First-principles data

## MgPtTe2 (space group C2/m), no spin
r2SCAN results
E_f: -0.59 eV per atom

## Pd2CaSrO5 (space group P-1)
r2SCAN results
ρ: 5.30 g/cm³
cohesive energy: 4.63 eV per atom

## TiGa5O4 (space group C2/m)
r2SCAN results
E_f: -1.65 eV per atom

## Mg6Sb3P (space group Ia-3)
r2SCAN+rVV10 results
total magnetic moment per atom: 0.00 μB/atom

## Sn2AuNb (space group Amm2)
r2SCAN results
ρ: 10.30 g/cm³
energy above the convex hull of competing phases: 79 meV/atom
cohesive energy: 4.17 eV per atom
DOS at the Fermi level: 0.63 per eV per atom

## Al2N (space group I41/amd)
r2SCAN results
atomic volume: 14.0 A^3/atom

## In2HgBaTe4 (space group P4/nbm)
G0W0@r2SCAN (with r2SCAN's spin-orbit coupling added) results
calculated smallest direct gap from G0W0 with spin-orbit coupling: 0.91 eV
calculated difference between the direct and fundamental band gaps (G0W0+SOC): 0.00 eV

## SbBr (space group P21/m)
the RPA on formation and cohesion (on r2SCAN's orbitals) results
formation energy in the random phase approximation: -0.37 eV per atom
RPA cohesive energy: 2.32 eV per atom